Computed values

Task: estimate the GGA-PBEsol result for tetragonal Ca3BaH4N4 (I4mm) (remark: doubtful: the cell and its end members may not have kept one structure).
Answer: energy of mixing from BaHN and CaHN in the I4mm structure 48.88 meV/atom

Task: estimate the TPSS result for tetragonal CaBa3H4N4 (I4mm) (remark: doubtful: the cell and its end members may not have kept one structure).
Answer: energy of mixing from BaHN and CaHN in the I4mm structure 39.69 meV/atom

Q: What does RPA@r²SCAN give for tetragonal CaBaH2N2 (I41md) (remark: doubtful: the cell and its end members may not have kept one structure)?
A: The energy of mixing from BaHN and CaHN in the I4mm structure is 67.89 meV/atom.